Task: estimate the RPBE//rev-vdW-DF2 result for the reaction Rh(C2H4)2(acac)* → Rh(CH3C(O)CHC(CH2)O)(C2H4)2* + H* on Rh(211) precovered with 5.6 Al per nm² (1.78 nm² cell, acac: acetylacetonate) (remark: it may split as it lands).
Answer: activation barrier from the adsorbed reactant 1.21 eV

Task: estimate the optB88-vdW//rev-vdW-DF2 result for the dissociation step *Ru(CH2CHCHCH2)(CO)3 → *Ru(CO)3 + *CH2CHCHCH2 on the (0001) facet of Ru (remark: the same calculation in rev-vdW-DF2 missed its lab check; a ligand is bound by another atom than usual).
Answer: activation barrier from the adsorbed reactant 0.28 eV

Task: estimate the RPBE//rev-vdW-DF2 result for the reaction Ir(cod)(Cp)* → Ir(cyclo[CCHCHCHCH])(cod)* + H* on Ir(211) precovered with 7.7 NH per nm² (1.82 nm² cell, cod: 1,5-cyclooctadiene) (remark: an adsorbate's ring lies on the surface, and has nearly left its metal; the reactant is unbound in this method, so this means little; the top lies below the separated reactants or products).
Answer: activation barrier from the adsorbed reactant -0.72 eV

Task: estimate the r²SCAN+rVV10//rev-vdW-DF2 result for CH3C(CH3)NCHCH* dissociation to CH3CCH3* + CHCHN* on NiAl(100)-Al (remark: the same calculation in rev-vdW-DF2 missed its lab check).
Answer: activation barrier from the adsorbed reactant 0.84 eV

Q: What does optB88-vdW//rev-vdW-DF2 give for the elementary step SiH4* → SiH3* + H* on Cl-covered Mo(321) with 7.2 preadsorbed Cl atoms per nm² (1.11 nm² surface supercell) (remark: the same calculation in rev-vdW-DF2 missed its lab check on clean surfaces' barriers; an adsorbed state may be short-lived; it may split as it lands)?
A: The activation barrier from the adsorbed reactant is 0.02 eV.